Simulation summary

Ta_Hf in HfK2O6Te (space group Fm-3m, cubic) (1-in-4 replacement) was studied in HSE (remark: doubtful: it includes the strain energy of another functional's geometry), where its substitutional energy equals 3.48 eV.
Ga substituting for Sn in Zr5SnGe2 (space group Fmmm) (1 in 4) was studied in GGA-PBEsol, where its density of states within about 0.4 eV of the Fermi energy equals 0.949 states/eV per atom.
Neutral Vac_Ba in Ba2La2NiO12Te2 (space group R-3, rhombohedral) (38-atom simulation cell) was studied in PBEsol+DMFT, where its largest screened d-shell local moment in the paramagnetic phase equals 1.722 μB and its largest instantaneous d-shell magnetic moment equals 1.804 μB.
Within HSE12s, the (11-20) surface of LaFe2Si (space group R3m) (3.9 Å film) is found to have a calculated electronic band gap of 0.00 eV.
A neutral Te vacancy (site 1 of 3) in Ge4SeTe3 (space group Cm) (32-atom cell, from the pure elements) was studied in PET-MAD-S 1.6 (machine-learned potential), where its formation energy equals 2.40 eV.
Sn_Cu in copper aluminum ditelluride (CuAlTe2) (space group I-42d, tetragonal) (1-in-10 replacement) was studied in HSE (remark: doubtful), where its substitutional energy equals 3.03 eV.
Zr3TiB2 (space group Cm) was studied in r²SCAN, where its average distance d_avg from Zr to the 3 nearest atoms equals 2.537 Å and its average distance d_avg from Ti to the 3 nearest atoms equals 2.373 Å.
Within LDA, CuHgIS (space group Pna21, orthorhombic) is found to have a calculated electronic band gap of 0.51 eV.